D019 Fe3Ga, -3% biaxial strain parallel to (0001), zero out-of-plane strain; CHGNet 0.3.0 (machine-learned potential); strain energy: 15.42 meV atom⁻¹; mean in-plane stress (negative in compression): -6.896 GPa
CaCuZn2Se4 in I-42m, uniaxial strain ε = +1.2% along [110]; DFT (PBEsol); strain energy: 0.228 meV atom⁻¹; uniaxial tensile stress (negative in compression): 0.211 GPa
SnGe2Si2 in Imm2, uniaxial strain ε = +1.5% along [100]; GFN1-xTB (tight binding); strain energy: 1.415 meV atom⁻¹; uniaxial tensile stress (negative in compression): 1.167 GPa
Ti2InN in P6_3/mmc, +0.8% equibiaxial strain in (10-10); PET-MAD-S 1.6 (machine-learned potential); strain energy: 1.400 meV atom⁻¹; mean in-plane stress (negative in compression): 2.003 GPa
CdHgSSe in P3m1, -2.4% biaxial strain in the (0001) plane; AM05; strain energy: 9.067 meV atom⁻¹; mean in-plane stress (negative in compression): -2.154 GPa
ZnO in P3m1, +2.4% biaxial strain in the (0001) plane; PET-OMAD-S (machine-learned potential); strain energy: 9.293 meV atom⁻¹; mean in-plane stress (negative in compression): 5.170 GPa
Pt5Cu7 in Cm, +1.5% equibiaxial strain in (001); CHGNet 0.3.0 (machine-learned potential); strain energy: 2.032 meV atom⁻¹; mean in-plane stress (negative in compression): 1.459 GPa
Mg6Te5Se in C2/m, uniaxial strain ε = -3.6% along [010]; DFT (PBEsol); strain energy: 9.034 meV atom⁻¹; uniaxial tensile stress (negative in compression): -3.304 GPa
CuNiO2 in I4_122, +3% equibiaxial strain in (100); DFT (r2SCAN) (remark: doubtful); strain energy: 12.07 meV atom⁻¹
NaLaNiCuAs2 in P-6m2, +1.6% equibiaxial strain in (0001); PET-OMat-S (machine-learned potential); strain energy: 5.473 meV atom⁻¹; mean in-plane stress (negative in compression): 2.579 GPa
TiSiO4 in I41/a, +4.5% uniaxial strain along [110], other dimensions held; DFT (r2SCAN); strain energy: 23.57 meV atom⁻¹; uniaxial tensile stress (negative in compression): 18.78 GPa
SiSn in P6_3mc, +3% equibiaxial strain in (0001); GFN1-xTB (tight binding); strain energy: 17.50 meV atom⁻¹; mean in-plane stress (negative in compression): 3.283 GPa
Ta4Pt5Pd in P4/mmm, +4.5% uniaxial strain along [100]; EAM (force field); strain energy: 15.70 meV atom⁻¹; uniaxial tensile stress (negative in compression): 5.542 GPa
Gd2NiZn3 in Pmm2, uniaxial [010] strain of +1.5%, laterally clamped; PET-OMat-S (machine-learned potential); strain energy: 1.629 meV atom⁻¹; uniaxial tensile stress (negative in compression): 1.734 GPa
cubic KNbO3, uniaxial strain ε = +1% along [001]; DFT-LDA; strain energy: 1.598 meV atom⁻¹; uniaxial tensile stress (negative in compression): 4.082 GPa
BaSrCo4O8 in P-3, uniaxial strain ε = -1.5% along [0001]; MACE-MPA-0 (machine-learned potential); strain energy: 1.074 meV atom⁻¹; uniaxial tensile stress (negative in compression): -1.529 GPa
SrPtCuGa2 in P4/nmm, +1.5% equibiaxial strain in (001); DFT (PBEsol); strain energy: 1.844 meV atom⁻¹; mean in-plane stress (negative in compression): 0.907 GPa
Sr2Au10AlGa in P-4m2, uniaxial strain ε = -1% along [001]; DFT (PBEsol) (remark: doubtful); strain energy: 0.960 meV atom⁻¹
MgSn2As2 in Cmc2_1, uniaxial [100] strain of +2%, laterally clamped; DFT (PBEsol) (remark: doubtful); strain energy: 2.448 meV atom⁻¹
Na2ScInCl6 in R3, uniaxial [1-100] strain of +2.25%, laterally clamped; DFT (PBEsol); strain energy: 0.920 meV atom⁻¹; uniaxial tensile stress (negative in compression): 0.707 GPa
stannite Cu2ZnSiTe4, uniaxial strain ε = -1.5% along [110]; DFT (r2SCAN); strain energy: 1.470 meV atom⁻¹; uniaxial tensile stress (negative in compression): -1.153 GPa
B20 CoSi in P213, +1% uniaxial strain along [111]; DFT (r2SCAN); strain energy: 1.067 meV atom⁻¹; uniaxial tensile stress (negative in compression): 3.314 GPa
Ba2HfOS3 in Immm, -1% equibiaxial strain in (001); SevenNet-0 (machine-learned potential); strain energy: 2.825 meV atom⁻¹; mean in-plane stress (negative in compression): -1.901 GPa
Ti5Mo4 in P-3m1, -1.2% biaxial strain in the (10-10) plane; EAM (force field); strain energy: 4.472 meV atom⁻¹; mean in-plane stress (negative in compression): -3.639 GPa